Relaxed structures from a DFT study of a free-standing (101) film of 5 cation layers cut from tetragonal (P42/nmc) Hf0.5Zr0.5O2; indexed on a 3.6 × 3.6 × 5.2 Å cell, Hf and Zr in alternate planes, with 1 × (3 O replaced by 2 N) on each face per 45 Å² cell

They can include metastable forms, forms that only their symmetry keeps from distorting, and reference structures, such as a clean host or a free molecule. Many lattices were held, and may come from another functional. Learned potentials proposed many of the starting structures, and made any amorphous part.

A film (10 Hf, 4 N, 34 O and 10 Zr atoms), relaxed in r2SCAN+rVV10:
58
Lattice="7.1594 0 0 3.5797 6.2971 0 0 0 27.4" pbc="T T F"
N 3.622 0.358 6.981
O 7.183 1.148 7.061
O 5.498 3.577 7.141
O 8.879 3.61 7.161
Hf 7.177 4.699 7.648
Zr 5.292 1.409 7.727
Zr 1.91 1.405 7.76
Hf 3.605 4.42 7.962
O 3.609 2.499 8.449
O 5.199 5.7 8.52
O 9.211 5.764 8.58
O 7.24 4.295 9.633
N 1.689 1.634 9.931
O 5.468 1.739 9.906
O 3.61 4.396 9.997
Zr 8.961 5.604 10.646
Zr 5.294 5.772 10.628
Hf 3.496 2.4 10.655
Hf 7.178 2.543 10.83
O 3.622 0.239 11.152
O 7.078 0.279 11.365
O 5.549 3.837 11.572
O 8.879 3.78 11.612
O 3.613 2.346 12.708
O 7.194 2.358 12.878
O 5.374 5.99 12.984
O 8.936 5.898 13.125
Hf 7.16 0.451 13.642
Zr 5.376 3.651 13.566
Hf 3.584 0.499 13.71
Zr 8.916 3.69 13.756
O 3.644 4.51 14.316
O 7.086 4.551 14.272
O 1.869 1.716 14.506
O 5.308 1.799 14.524
O 7.103 0.385 15.712
O 3.651 0.352 15.782
O 8.928 3.89 15.985
O 5.372 3.738 16.294
Zr 1.789 1.528 16.531
Zr 5.358 1.599 16.583
Hf 3.601 4.8 16.714
Hf 7.137 4.766 16.833
O 9.008 5.96 17.417
O 3.413 2.399 17.468
O 7.305 2.381 17.468
N 5.323 6.029 17.579
O 5.351 1.661 18.825
O 3.433 4.59 18.82
N 7.29 4.635 18.889
Zr 8.919 5.981 19.419
Hf 3.644 2.644 19.562
Hf 7.067 2.667 19.559
Zr 5.416 5.641 19.575
O 7.237 0.528 20.155
O 3.476 0.604 20.184
O 1.785 2.836 20.243
O 5.313 3.623 20.419

A film (10 Hf, 4 N, 34 O and 10 Zr atoms), relaxed in r2SCAN+rVV10:
58
Lattice="7.1594 0 0 3.5797 6.2971 0 0 0 27.5" pbc="T T F"
O 7.017 0.276 6.991
O 3.54 1.209 7.086
O 5.202 3.446 7.162
O 9.005 3.596 7.208
Hf 3.599 4.62 7.724
Zr 5.379 1.359 7.805
Zr 1.694 1.324 7.869
Hf 7.113 4.343 8.017
O 7.103 2.372 8.455
N 5.477 5.641 8.493
O 8.664 5.737 8.623
O 3.433 4.156 9.651
O 5.209 1.713 9.933
N 1.896 1.621 9.976
O 7.161 4.291 10.034
Zr 5.409 5.699 10.553
Hf 7.204 2.305 10.7
Zr 8.887 5.555 10.707
Hf 3.553 2.486 10.922
O 7.084 0.181 10.991
O 3.604 0.191 11.434
O 5.169 3.818 11.613
O 9.057 3.755 11.715
O 7.088 2.249 12.731
O 3.641 2.285 12.969
O 5.242 5.951 13.131
O 8.99 5.964 13.215
Zr 5.327 3.644 13.618
Hf 3.48 0.368 13.714
Zr 8.949 3.689 13.785
Hf 7.127 0.529 13.933
O 7.102 4.516 14.185
O 3.591 4.439 14.478
O 1.734 1.784 14.591
O 5.594 1.898 14.772
O 3.567 0.363 15.785
O 0.164 0.278 15.941
O 8.821 3.945 16.073
O 5.406 3.99 16.423
Zr 1.797 1.638 16.648
Zr 5.299 1.781 16.795
Hf 3.459 4.677 16.81
Hf 7.155 4.893 16.91
N 3.474 2.542 17.516
O 8.954 6.058 17.507
O 7.295 2.482 17.607
O 5.591 6.234 17.86
O 3.485 4.79 18.908
O 5.425 1.708 19.005
O 7.409 4.714 18.95
Zr 9.012 6.08 19.544
Hf 3.727 2.789 19.675
Hf 7.104 2.769 19.74
Zr 5.436 5.767 19.851
O 3.56 0.638 20.326
O 7.309 0.652 20.33
O 1.85 3.048 20.358
N 5.426 3.809 20.509

A film (10 Hf, 4 N, 34 O and 10 Zr atoms), relaxed in r2SCAN+rVV10:
58
Lattice="7.1594 0 0 3.5797 6.2971 0 0 0 27.5" pbc="T T F"
O 7.295 0.263 7.005
O 3.576 1.231 7.082
O 9.07 3.435 7.177
O 5.294 3.625 7.202
Hf 3.525 4.609 7.72
Zr 5.423 1.311 7.849
Zr 1.749 1.358 7.844
Hf 7.184 4.331 8.022
O 7.155 2.359 8.468
N 8.819 5.636 8.467
O 5.671 5.754 8.665
O 3.713 4.16 9.649
N 5.174 1.589 9.943
O 1.892 1.768 9.971
O 7.207 4.281 10.046
Zr 8.859 5.695 10.531
Hf 6.991 2.306 10.697
Zr 5.368 5.541 10.727
Hf 3.566 2.485 10.933
O 7.167 0.194 10.969
O 3.498 0.175 11.447
O 5.344 3.681 11.634
O 9.289 3.929 11.737
O 7.268 2.257 12.723
O 3.753 2.246 12.969
O 5.191 5.868 13.069
O 8.969 6.026 13.331
Hf 3.432 0.349 13.702
Zr 5.304 3.617 13.72
Zr 8.916 3.699 13.709
Hf 7.138 0.54 13.933
O 7.087 4.529 14.177
O 3.577 4.382 14.505
O 1.817 1.751 14.554
O 5.752 1.95 14.823
O 3.627 0.384 15.777
O 0.258 0.234 15.92
O 8.803 3.909 16.075
O 5.421 4.004 16.406
Zr 1.818 1.642 16.624
Zr 5.316 1.78 16.824
Hf 3.445 4.656 16.789
Hf 7.167 4.913 16.896
N 3.496 2.546 17.514
O 8.998 6.05 17.49
O 7.308 2.435 17.617
O 5.657 6.254 17.865
O 7.45 4.697 18.929
O 3.514 4.784 18.9
O 5.435 1.69 19.009
Zr 9.04 6.06 19.54
Hf 3.751 2.788 19.675
Hf 7.133 2.755 19.732
Zr 5.466 5.765 19.842
O 3.587 0.619 20.332
O 7.335 0.643 20.324
O 1.875 3.046 20.36
N 5.456 3.801 20.495
